{"compound": "hydroxyl-covered monoclinic ZrO2(-111) with a bridging OH density of 4.5 × 10¹⁴ cm⁻²", "system": "N atom (in C7H11NZr; bonded to 2 C and Zr, and to Zr of the surface) of the adsorbed product of the step O-H* + O-Zr(C5H5)(NMe2)2* → (O)2Zr(C5H5)(NMe2)* + HNMe2 (earlier: ZrCp(NMe2)3 binds at O-H and loses NMe2 as HNMe2), 0.75 nm⁻² coverage", "method": "HSE06 ΔSCF on r2SCAN+rVV10 geometries", "remark": "not checked against measurements; the product may have lower forms", "nitrogen 1s core-level binding-energy shift relative to gas-phase CpZr(NMe2)3 N bonded to 2 C and Zr, averaged over 3 atoms [eV]": -0.18}
{"compound": "amorphous Al2O3 surface with OH at an areal density of 7.2 nm⁻²", "system": "N atom (in C12H33N4Zr; bonded to H, 2 C and Zr; donating an H bond to O) of reacted Zr(NEtMe)4 (turned into C12H33N4Zr (with H from the slab, on O)), 0.45 nm⁻² coverage", "method": "r2SCAN ΔSCF on r2SCAN+rVV10 geometries", "remark": "not checked against measurements; one small patch, and a learned potential made the glass; the surface is metastable, as it has a lower form; other products may be lower", "N 1s core-level shift with respect to N bound to 2 C and Zr in gaseous Zr(NEtMe)4 [eV]": 1.99, "initial-state part of the N 1s shift (relative to N bonded to 2 C and Zr in gaseous Zr(NEtMe)4) [eV]": 2.17, "final-state (screening) part of the N 1s shift (relative to N bonded to 2 C and Zr in gaseous Zr(NEtMe)4) [eV]": -0.18}
{"compound": "bare monoclinic HfO2(-111)", "system": "N atom (bonded to 2 C and Hf, and to Hf of the surface; N-C 1.47 Å, N-Hf 2.28 Å, N-surface Hf 2.29 Å) of intact adsorbed HfCp(NMe2)3, coverage 0.76 per nm²", "method": "r2SCAN ΔSCF on r2SCAN+rVV10 geometries", "remark": "not checked against measurements", "nitrogen 1s core-electron binding-energy shift relative to N bonded to 2 C and Hf in gaseous HfCp(NMe2)3, averaged over 3 such atoms [eV]": 0.05, "initial-state term of the N 1s BE shift, ref. N bonded to 2 C and Hf in gaseous HfCp(NMe2)3 (average of 3 such atoms) [eV]": 1.09, "final-state component of the N 1s XPS shift relative to N with 2 C and Hf neighbors in gaseous cyclopentadienyltris(dimethylamido)hafnium, a mean over 3 such atoms [eV]": -1.04}